Calculated properties

We ran r2SCAN on HoCoGe (space group Pnma) and found that its spin polarization of the current (negative for minority spin) is 0.00 %, its smallest principal value of the plasma frequency tensor is 1.74 eV, its intraband plasma frequency maximised over crystal directions is 2.53 eV, its bulk resistivity times mean free path, ρ0λ is 22.1 10⁻¹⁶ Ω m², its product of bulk resistivity and mean free path along the most favourable axis is 16.2 10⁻¹⁶ Ω m² and its (ρλ)_max (worst axis) is 29.5 10⁻¹⁶ Ω m². When FeCo5Ge3 (space group P63/mcm, hexagonal) is calculated with r2SCAN, the spin polarization of the current (negative for minority spin) is 42 %, the smallest principal value of the plasma frequency tensor is 2.07 eV, the intraband plasma frequency maximised over crystal directions is 2.85 eV, the bulk resistivity times mean free path, ρ0λ is 22.9 10⁻¹⁶ Ω m², the product of bulk resistivity and mean free path along the most favourable axis is 14.7 10⁻¹⁶ Ω m² and the (ρλ)_max (worst axis) is 31.7 10⁻¹⁶ Ω m². When Ti2VRh5 (space group Pbam, orthorhombic) is calculated with r2SCAN, the spin polarization of the current (negative for minority spin) is 0.00 %, the smallest principal value of the plasma frequency tensor is 2.76 eV, the intraband plasma frequency maximised over crystal directions is 3.17 eV, the bulk resistivity times mean free path, ρ0λ is 18.5 10⁻¹⁶ Ω m², the product of bulk resistivity and mean free path along the most favourable axis is 16.2 10⁻¹⁶ Ω m² and the (ρλ)_max (worst axis) is 20.9 10⁻¹⁶ Ω m². We ran r2SCAN on MgCu6Al6 (space group Immm) and found that its spin polarization of the current (negative for minority spin) is 0.00 %, its smallest principal value of the plasma frequency tensor is 4.96 eV, its intraband plasma frequency maximised over crystal directions is 5.67 eV, its bulk resistivity times mean free path, ρ0λ is 13.6 10⁻¹⁶ Ω m², its product of bulk resistivity and mean free path along the most favourable axis is 12.3 10⁻¹⁶ Ω m² and its (ρλ)_max (worst axis) is 14.8 10⁻¹⁶ Ω m². When FeIr3 (space group Pm-3m) is calculated with r2SCAN, the spin polarization of the current (negative for minority spin) is 0.00 %, the smallest principal value of the plasma frequency tensor is 5.08 eV, the intraband plasma frequency maximised over crystal directions is 5.08 eV, the bulk resistivity times mean free path, ρ0λ is 8.3 10⁻¹⁶ Ω m², the product of bulk resistivity and mean free path along the most favourable axis is 8.3 10⁻¹⁶ Ω m² and the (ρλ)_max (worst axis) is 8.3 10⁻¹⁶ Ω m². When FeGa2Al6 (space group I4/mmm, tetragonal) is calculated with r2SCAN, the spin polarization of the current (negative for minority spin) is 0.00 %, the smallest principal value of the plasma frequency tensor is 3.84 eV, the intraband plasma frequency maximised over crystal directions is 7.11 eV, the bulk resistivity times mean free path, ρ0λ is 10.9 10⁻¹⁶ Ω m², the product of bulk resistivity and mean free path along the most favourable axis is 8.5 10⁻¹⁶ Ω m² and the (ρλ)_max (worst axis) is 24.5 10⁻¹⁶ Ω m². When L12 Ni3Si is calculated with r2SCAN, the spin polarization of the current (negative for minority spin) is 0.00 %, the smallest principal value of the plasma frequency tensor is 1.96 eV, the intraband plasma frequency maximised over crystal directions is 1.96 eV, the bulk resistivity times mean free path, ρ0λ is 24.1 10⁻¹⁶ Ω m², the product of bulk resistivity and mean free path along the most favourable axis is 24.1 10⁻¹⁶ Ω m² and the (ρλ)_max (worst axis) is 24.1 10⁻¹⁶ Ω m². When Pu2Ir3Ga (space group R-3m) is calculated with r2SCAN, the spin polarization of the current (negative for minority spin) is -13 %, the smallest principal value of the plasma frequency tensor is 2.94 eV, the intraband plasma frequency maximised over crystal directions is 3.37 eV, the bulk resistivity times mean free path, ρ0λ is 14.4 10⁻¹⁶ Ω m², the product of bulk resistivity and mean free path along the most favourable axis is 11.7 10⁻¹⁶ Ω m² and the (ρλ)_max (worst axis) is 16.3 10⁻¹⁶ Ω m². When Sc3Rh4Cu (space group P4/mmm, tetragonal) is calculated with r2SCAN, the spin polarization of the current (negative for minority spin) is 0.00 %, the smallest principal value of the plasma frequency tensor is 4.44 eV, the intraband plasma frequency maximised over crystal directions is 4.79 eV, the bulk resistivity times mean free path, ρ0λ is 13.3 10⁻¹⁶ Ω m², the product of bulk resistivity and mean free path along the most favourable axis is 13.2 10⁻¹⁶ Ω m² and the (ρλ)_max (worst axis) is 13.5 10⁻¹⁶ Ω m². We ran r2SCAN on La3Cu4 (space group Immm, orthorhombic) and found that its spin polarization of the current (negative for minority spin) is -19 %, its smallest principal value of the plasma frequency tensor is 2.71 eV, its intraband plasma frequency maximised over crystal directions is 3.83 eV, its bulk resistivity times mean free path, ρ0λ is 18.4 10⁻¹⁶ Ω m², its product of bulk resistivity and mean free path along the most favourable axis is 14.1 10⁻¹⁶ Ω m² and its (ρλ)_max (worst axis) is 23.1 10⁻¹⁶ Ω m². We ran r2SCAN on GdMnAl4 (space group Cmcm, orthorhombic) and found that its spin polarization of the current (negative for minority spin) is 0.00 %, its smallest principal value of the plasma frequency tensor is 2.15 eV, its intraband plasma frequency maximised over crystal directions is 3.87 eV, its bulk resistivity times mean free path, ρ0λ is 21.8 10⁻¹⁶ Ω m², its product of bulk resistivity and mean free path along the most favourable axis is 13.8 10⁻¹⁶ Ω m² and its (ρλ)_max (worst axis) is 40.1 10⁻¹⁶ Ω m². We ran r2SCAN on Fe2Ni5Ga (space group Cmmm) and found that its spin polarization of the current (negative for minority spin) is 78 %, its smallest principal value of the plasma frequency tensor is 5.05 eV, its intraband plasma frequency maximised over crystal directions is 5.15 eV, its bulk resistivity times mean free path, ρ0λ is 11.1 10⁻¹⁶ Ω m², its product of bulk resistivity and mean free path along the most favourable axis is 9.8 10⁻¹⁶ Ω m² and its (ρλ)_max (worst axis) is 12.2 10⁻¹⁶ Ω m². When Hf2ZnAl5 (space group Pbam, orthorhombic) is calculated with r2SCAN, the spin polarization of the current (negative for minority spin) is 0.00 %, the smallest principal value of the plasma frequency tensor is 5.26 eV, the intraband plasma frequency maximised over crystal directions is 5.40 eV, the bulk resistivity times mean free path, ρ0λ is 14.9 10⁻¹⁶ Ω m², the product of bulk resistivity and mean free path along the most favourable axis is 14.6 10⁻¹⁶ Ω m² and the (ρλ)_max (worst axis) is 15.3 10⁻¹⁶ Ω m². When Ni3Ir2 (space group I4/mmm) is calculated with r2SCAN, the spin polarization of the current (negative for minority spin) is 0.00 %, the smallest principal value of the plasma frequency tensor is 5.29 eV, the intraband plasma frequency maximised over crystal directions is 6.42 eV, the bulk resistivity times mean free path, ρ0λ is 5.9 10⁻¹⁶ Ω m², the product of bulk resistivity and mean free path along the most favourable axis is 5.3 10⁻¹⁶ Ω m² and the (ρλ)_max (worst axis) is 7.5 10⁻¹⁶ Ω m². We ran r²SCAN+rVV10 on Rh2CuSb (space group I4/mmm) and found that its spin polarization of the current (negative for minority spin) is 0.00 %, its rms group velocity of electrons at the Fermi energy is 7.91 10⁵ m/s, its smallest principal value of the plasma frequency tensor is 5.15 eV, its bulk resistivity times mean free path, ρ0λ is 11.2 10⁻¹⁶ Ω m², its product of bulk resistivity and mean free path along the most favourable axis is 7.4 10⁻¹⁶ Ω m² and its (ρλ)_max (worst axis) is 15.0 10⁻¹⁶ Ω m². When Tb2Co2Ni15 (space group R-3m, rhombohedral) is calculated with r2SCAN, the spin polarization of the current (negative for minority spin) is 61 %, the smallest principal value of the plasma frequency tensor is 3.07 eV, the intraband plasma frequency maximised over crystal directions is 3.09 eV, the bulk resistivity times mean free path, ρ0λ is 15.8 10⁻¹⁶ Ω m², the product of bulk resistivity and mean free path along the most favourable axis is 15.4 10⁻¹⁶ Ω m² and the (ρλ)_max (worst axis) is 15.9 10⁻¹⁶ Ω m². We ran r2SCAN on Zr4TaAl3 (space group I4/mcm) and found that its spin polarization of the current (negative for minority spin) is 0.00 %, its smallest principal value of the plasma frequency tensor is 1.56 eV, its intraband plasma frequency maximised over crystal directions is 1.80 eV, its bulk resistivity times mean free path, ρ0λ is 36.5 10⁻¹⁶ Ω m², its product of bulk resistivity and mean free path along the most favourable axis is 31.5 10⁻¹⁶ Ω m² and its (ρλ)_max (worst axis) is 39.7 10⁻¹⁶ Ω m². When Fe5Al6 (space group I4/mmm, tetragonal) is calculated with r2SCAN, the spin polarization of the current (negative for minority spin) is 0.00 %, the smallest principal value of the plasma frequency tensor is 0.67 eV, the intraband plasma frequency maximised over crystal directions is 3.70 eV, the bulk resistivity times mean free path, ρ0λ is 19.2 10⁻¹⁶ Ω m², the product of bulk resistivity and mean free path along the most favourable axis is 13.0 10⁻¹⁶ Ω m² and the (ρλ)_max (worst axis) is 411.3 10⁻¹⁶ Ω m². We ran r2SCAN on Ir2Pd (space group P-3m1, trigonal) and found that its spin polarization of the current (negative for minority spin) is 0.00 %, its smallest principal value of the plasma frequency tensor is 7.22 eV, its intraband plasma frequency maximised over crystal directions is 8.13 eV, its bulk resistivity times mean free path, ρ0λ is 4.9 10⁻¹⁶ Ω m², its product of bulk resistivity and mean free path along the most favourable axis is 4.7 10⁻¹⁶ Ω m² and its (ρλ)_max (worst axis) is 5.2 10⁻¹⁶ Ω m². We ran r2SCAN on Co4GaGe3 (space group R3, rhombohedral) and found that its spin polarization of the current (negative for minority spin) is 100 %, its smallest principal value of the plasma frequency tensor is 2.68 eV, its intraband plasma frequency maximised over crystal directions is 2.81 eV, its bulk resistivity times mean free path, ρ0λ is 31.9 10⁻¹⁶ Ω m², its product of bulk resistivity and mean free path along the most favourable axis is 28.7 10⁻¹⁶ Ω m² and its (ρλ)_max (worst axis) is 33.8 10⁻¹⁶ Ω m². We ran r2SCAN on CaCo3Si2 (space group Imma, orthorhombic) and found that its spin polarization of the current (negative for minority spin) is 0.00 %, its smallest principal value of the plasma frequency tensor is 1.51 eV, its intraband plasma frequency maximised over crystal directions is 3.34 eV, its bulk resistivity times mean free path, ρ0λ is 26.4 10⁻¹⁶ Ω m², its product of bulk resistivity and mean free path along the most favourable axis is 13.8 10⁻¹⁶ Ω m² and its (ρλ)_max (worst axis) is 49.0 10⁻¹⁶ Ω m². When CaCu5-type YCu5 is calculated with r2SCAN, the spin polarization of the current (negative for minority spin) is 0.00 %, the smallest principal value of the plasma frequency tensor is 4.94 eV, the intraband plasma frequency maximised over crystal directions is 7.48 eV, the bulk resistivity times mean free path, ρ0λ is 10.1 10⁻¹⁶ Ω m², the product of bulk resistivity and mean free path along the most favourable axis is 6.7 10⁻¹⁶ Ω m² and the (ρλ)_max (worst axis) is 13.5 10⁻¹⁶ Ω m². When BaAl2Si2 (space group I4/mmm, tetragonal) is calculated with r2SCAN, the spin polarization of the current (negative for minority spin) is 0.00 %, the smallest principal value of the plasma frequency tensor is 2.76 eV, the intraband plasma frequency maximised over crystal directions is 3.00 eV, the bulk resistivity times mean free path, ρ0λ is 38.4 10⁻¹⁶ Ω m², the product of bulk resistivity and mean free path along the most favourable axis is 37.1 10⁻¹⁶ Ω m² and the (ρλ)_max (worst axis) is 41.4 10⁻¹⁶ Ω m². When ThNi2 (space group P6/mmm) is calculated with r2SCAN, the spin polarization of the current (negative for minority spin) is 0.00 %, the smallest principal value of the plasma frequency tensor is 4.53 eV, the intraband plasma frequency maximised over crystal directions is 4.79 eV, the bulk resistivity times mean free path, ρ0λ is 9.4 10⁻¹⁶ Ω m², the product of bulk resistivity and mean free path along the most favourable axis is 9.4 10⁻¹⁶ Ω m² and the (ρλ)_max (worst axis) is 9.5 10⁻¹⁶ Ω m². When BaRhAl4 (space group Pmma, orthorhombic) is calculated with r2SCAN, the spin polarization of the current (negative for minority spin) is 0.00 %, the smallest principal value of the plasma frequency tensor is 2.93 eV, the intraband plasma frequency maximised over crystal directions is 4.05 eV, the bulk resistivity times mean free path, ρ0λ is 24.4 10⁻¹⁶ Ω m², the product of bulk resistivity and mean free path along the most favourable axis is 18.8 10⁻¹⁶ Ω m² and the (ρλ)_max (worst axis) is 29.2 10⁻¹⁶ Ω m². We ran r2SCAN on Li2La3Al9 (space group Immm, orthorhombic) and found that its spin polarization of the current (negative for minority spin) is 0.00 %, its smallest principal value of the plasma frequency tensor is 2.51 eV, its intraband plasma frequency maximised over crystal directions is 3.27 eV, its bulk resistivity times mean free path, ρ0λ is 27.8 10⁻¹⁶ Ω m², its product of bulk resistivity and mean free path along the most favourable axis is 21.5 10⁻¹⁶ Ω m² and its (ρλ)_max (worst axis) is 38.3 10⁻¹⁶ Ω m². We ran r2SCAN on NiCuAl (space group Cmcm, orthorhombic) and found that its spin polarization of the current (negative for minority spin) is 0.00 %, its smallest principal value of the plasma frequency tensor is 4.97 eV, its intraband plasma frequency maximised over crystal directions is 7.19 eV, its bulk resistivity times mean free path, ρ0λ is 10.9 10⁻¹⁶ Ω m², its product of bulk resistivity and mean free path along the most favourable axis is 7.8 10⁻¹⁶ Ω m² and its (ρλ)_max (worst axis) is 15.1 10⁻¹⁶ Ω m². When Mn3Co4Ge (space group I4/mmm, tetragonal) is calculated with r2SCAN, the spin polarization of the current (negative for minority spin) is 98 %, the smallest principal value of the plasma frequency tensor is 2.74 eV, the intraband plasma frequency maximised over crystal directions is 2.95 eV, the bulk resistivity times mean free path, ρ0λ is 16.9 10⁻¹⁶ Ω m², the product of bulk resistivity and mean free path along the most favourable axis is 16.7 10⁻¹⁶ Ω m² and the (ρλ)_max (worst axis) is 17.4 10⁻¹⁶ Ω m². When ErPt2Cu (space group P4/mmm, tetragonal) is calculated with r2SCAN, the spin polarization of the current (negative for minority spin) is 0.00 %, the smallest principal value of the plasma frequency tensor is 3.66 eV, the intraband plasma frequency maximised over crystal directions is 4.10 eV, the bulk resistivity times mean free path, ρ0λ is 28.9 10⁻¹⁶ Ω m², the product of bulk resistivity and mean free path along the most favourable axis is 24.3 10⁻¹⁶ Ω m² and the (ρλ)_max (worst axis) is 31.9 10⁻¹⁶ Ω m². We ran r2SCAN on Mn3Al4 (space group Immm, orthorhombic) and found that its spin polarization of the current (negative for minority spin) is 0.00 %, its smallest principal value of the plasma frequency tensor is 2.19 eV, its intraband plasma frequency maximised over crystal directions is 3.89 eV, its bulk resistivity times mean free path, ρ0λ is 18.1 10⁻¹⁶ Ω m², its product of bulk resistivity and mean free path along the most favourable axis is 12.3 10⁻¹⁶ Ω m² and its (ρλ)_max (worst axis) is 33.4 10⁻¹⁶ Ω m². When La4PtCu3 (space group Pmm2, orthorhombic) is calculated with r2SCAN, the spin polarization of the current (negative for minority spin) is -12 %, the smallest principal value of the plasma frequency tensor is 2.83 eV, the intraband plasma frequency maximised over crystal directions is 3.89 eV, the bulk resistivity times mean free path, ρ0λ is 16.9 10⁻¹⁶ Ω m², the product of bulk resistivity and mean free path along the most favourable axis is 13.0 10⁻¹⁶ Ω m² and the (ρλ)_max (worst axis) is 22.9 10⁻¹⁶ Ω m². When UCoGa (space group P-62m, hexagonal) is calculated with r2SCAN, the spin polarization of the current (negative for minority spin) is -68 %, the smallest principal value of the plasma frequency tensor is 2.13 eV, the intraband plasma frequency maximised over crystal directions is 3.22 eV, the bulk resistivity times mean free path, ρ0λ is 22.9 10⁻¹⁶ Ω m², the product of bulk resistivity and mean free path along the most favourable axis is 14.8 10⁻¹⁶ Ω m² and the (ρλ)_max (worst axis) is 31.6 10⁻¹⁶ Ω m².